1. tungsten triselenide (P6/mmm): DFT (r2SCAN) V/N 32 Å³ per atom